{"compound": "Cr2Pd3Ir3", "space_group": "Fmmm", "method": "PET-OMat-S (machine-learned potential)", "lowest zone-centre optic mode frequency (negative when imaginary) [cm⁻¹]": 50.13}
{"compound": "KRb2Ag3BiSb", "space_group": "R3m", "method": "PET-OMat-S (machine-learned potential)", "lowest zone-centre optic mode frequency (negative when imaginary) [cm⁻¹]": 36.48}
{"compound": "Fe5Ga2Ge", "space_group": "I4/mmm", "method": "SevenNet-0 (machine-learned potential)", "lowest zone-centre optic mode frequency (negative when imaginary) [cm⁻¹]": 16.49}
{"compound": "C4 Hf2 Sc1 V1", "space_group": "P2/m", "method": "PET-OMAD-S (machine-learned potential)", "lowest zone-centre optic mode frequency (negative when imaginary) [cm⁻¹]": 125.5}
{"compound": "Pb6SiGeO2", "space_group": "P4/mmm", "method": "DFT-HSE06", "lowest zone-centre optic mode frequency (negative when imaginary) [cm⁻¹]": -86.12}
{"compound": "Ag1 Br5 Mg2", "space_group": "Cmcm", "method": "PET-MAD-S 1.6 (machine-learned potential)", "lowest zone-centre optic mode frequency (negative when imaginary) [cm⁻¹]": -36.91}
{"compound": "Fe5 Mn1 Pt6", "space_group": "Cmmm", "method": "DFT-r2SCAN", "remark": "not the ground state", "lowest zone-centre optic mode frequency (negative when imaginary) [cm⁻¹]": -93.84}
{"compound": "C18H10Cl2N2O4", "space_group": "P21/c", "method": "r²SCAN+D3(BJ)", "lowest zone-centre optic mode frequency (negative when imaginary) [cm⁻¹]": 30.40}